{"formula": "CdBe4S2Se3", "sg": "Imm2, orthorhombic", "xc": "DFT-LDA", "volume per atom [A^3/atom]": 17}